DFT results

Mn3FeO8 (P63mc) by r²SCAN+U -> B/G 1.72, vl 7.22 km s⁻¹, vt 4.13 km s⁻¹, mean sound speed 4.59 km s⁻¹, θ_Debye 628 K, amorphous limit of the lattice thermal conductivity 1.8 W/(m·K)
rubidium scandium oxide Rb2Sc4O7 (P-31m) by r²SCAN -> B/G 2.09, vl 6.61 km s⁻¹, vt 3.57 km s⁻¹, mean sound speed 3.99 km s⁻¹, θ_Debye 486 K, amorphous limit of the lattice thermal conductivity 1.3 W/(m·K)
samarium iridium silicide SmIrSi3 (I4mm) by r²SCAN (remark: metallic, and in good metals electrons carry most of the heat) -> B/G 1.99, vl 5.30 km s⁻¹, vt 2.91 km s⁻¹, mean sound speed 3.24 km s⁻¹, θ_Debye 372 K, amorphous limit of the lattice thermal conductivity 0.92 W/(m·K)
Na2CrH2F8 (C2/m) by r²SCAN+U -> B/G 1.72, vl 4.69 km s⁻¹, vt 2.68 km s⁻¹, mean sound speed 2.98 km s⁻¹, θ_Debye 401 K, amorphous limit of the lattice thermal conductivity 1.1 W/(m·K)